At the r2SCAN+rVV10 level, a random alloy of InP0.967N0.033 [P63mc] shows a formation energy of -0.33 eV/atom.
According to PBE0, the C–S complex (C_O–S_O) in α-quartz O2Si [P3221] (remark: the host may rearrange around C_O–S_O(+2)) has a binding energy (positive if they attract) (C_O(+2) + S_O(0) → C_O–S_O(+2)) of 2.11 eV.